## WMo3S6Te2 (space group P3m1), -1.2% biaxial strain in the (0001) plane
r2SCAN+rVV10 results
min. optical phonon freq. at Γ (imag. as negative): 18.02 cm^-1

## Sn₃Sb₂Se₆ (space group P3̄1m)
hybrid DFT (HSE06) results
calculated bandgap energy: 0.00 eV

## CdZn₃O₄ (space group Amm2)
SevenNet-0 (machine-learned potential) results
min. optical phonon freq. at Γ (imag. as negative): 43.19 cm^-1

## FeCo2Sb (space group I4/mmm)
PBEsol+DMFT results
maximum long-time d-shell magnetic moment in the paramagnetic phase: 2.405 μ_B
maximum equal-time d-shell moment: 2.625 μ_B